Calculated properties

r2SCAN predicts that a (111) slab of Al1 N8 Ti7 in Fm-3m, No. 225 (top layer a half layer of Ti, then 4 N) has a work function of 3.75 eV.
r2SCAN predicts that a (100) slab of B6 Co20 V3 in Fm-3m, No. 225 (top layer B, then 2 V and 4 Co) has a work function of 4.22 eV.
r²SCAN+rVV10 predicts that a (001) slab of Ba7 Bi3 O2 in I4/mmm, No. 139 (top layer Ba₂O, then Bi) has a work function of 3.04 eV.
r2SCAN gives a (101) slab of Ca2 Mg1 Ni2 in Immm, No. 71 (top layer Mg, then Ca) a work function of 3.23 eV.
r2SCAN predicts that a (10-12) slab of Ag1 Pb1 Pr1 in P6₃mc, No. 186 (top layer Ag, then Pb and 2 Pr) has a work function of 3.52 eV.
r2SCAN gives the (101) surface of Dy2CoGa8 in P4/mmm (ending in Ga over Dy) a work function of 3.43 eV.
r2SCAN gives a (100) slab of Au1 In4 Pd1 Sr2 in Amm2, No. 38 (top layer a half layer of SrAu, then In) a work function of 2.86 eV.
r2SCAN gives a (100) slab of C15 ScAl₂ in Fd-3m, No. 227 (top layer a half layer of Sc, then 2 Al) a work function of 3.62 eV.
r2SCAN gives the (001) surface of Nb5Si3 in I4/mcm (ending in half a plane of Si over 2 Nb) a work function of 4.28 eV.
r²SCAN+rVV10 gives a (001) slab of Cu2 Ge1 S1 Te3 Zn1 in Cm, No. 8 (top layer a half layer of Cu, then Te) a work function of 4.78 eV.
r2SCAN gives the (131) surface of PrNiGe2 in Cmcm (ending in Ni over Ge) a work function of 3.86 eV.
r2SCAN predicts that the (10-10) surface of Ti3S4 in P63/m (ending in Ti over S) has a work function of 3.58 eV.
r2SCAN gives the (111) surface of Mn2VGa in Fm-3m (ending in half a plane of Mn over V) a work function of 3.91 eV.
r²SCAN+rVV10 gives a (10-11) slab of Bi3 Te4 in R-3m, No. 166 (top layer Te, then Bi, Te and Bi) a work function of 4.55 eV.
r2SCAN gives a (011) slab of As1 Co2 in Amm2, No. 38 (top layer Co, then As, Co and Co) a work function of 4.50 eV.
r2SCAN gives the (021) surface of Zr3Co in Cmcm (ending in Zr over ZrCo) a work function of 3.19 eV.
r2SCAN gives a (111) slab of Ru2 Th1 in Fd-3m, No. 227 (top layer Th, then 3 Ru) a work function of 2.28 eV.
r2SCAN predicts that a (001) slab of Ni2 Si2 Y1 in I4/mmm, No. 139 (top layer Si, then 2 Ni) has a work function of 4.64 eV.
r2SCAN predicts that a (001) slab of Mo2 S4 V1 in C2/m, No. 12 (top layer a half layer of S, then Mo) has a work function of 5.01 eV.
r2SCAN predicts that a (100) slab of cubic Ni₄N (top layer 2 Ni, then Ni₂N) has a work function of 4.51 eV.
r²SCAN+rVV10 gives a (111) slab of As3 Bi1 Ga4 in P-43m, No. 215 (top layer a half layer of Ga, then BiAs₃) a work function of 4.71 eV.
r2SCAN gives a (010) slab of ε-Cu₃Sb (top layer 2 Cu, then CuSb) a work function of 4.76 eV.
r2SCAN predicts that a (010) slab of Al1 Si1 Y1 in Cmcm, No. 63 (top layer Y, then Si) has a work function of 2.34 eV.
r2SCAN predicts that the (10-10) surface of V4CP2 in P-62m (ending in V2CP2 over V) has a work function of 4.88 eV.
r2SCAN predicts that a (10-10) slab of In1 Mg2 in P-62m, No. 189 (top layer Mg, then In, Mg and In1 Mg2) has a work function of 3.93 eV.
r2SCAN gives a (100) slab of Cd1 Ni4 Yb1 in F-43m, No. 216 (top layer a half layer of Yb, then 2 Ni) a work function of 3.11 eV.
r2SCAN predicts that a (110) slab of Au1 O6 Pt2 Zn1 in Cmmm, No. 65 (top layer 2 O, then ZnPt) has a work function of 7.44 eV.
r²SCAN+rVV10 predicts that a (0001) slab of Ba2 Ni2 Rh1 in R-3m, No. 166 (top layer Ba, then Ni) has a work function of 2.82 eV.
r2SCAN predicts that a (001) slab of Al11 Cr4 in P-1, No. 2 (top layer Cr, then Al) has a work function of 4.27 eV.
r2SCAN gives the (101) surface of CaAuZnSi2 in I-4m2 (ending in half a plane of Ca over Au) a work function of 3.15 eV.
r2SCAN gives the (001) surface of Ba5Si3 in P4/ncc (ending in Si over 4 Ba) a work function of 3.03 eV.
r2SCAN gives a (001) slab of Ge1 La1 P1 Ru2 in I4mm, No. 107 (top layer a half layer of La, then Ge) a work function of 2.02 eV.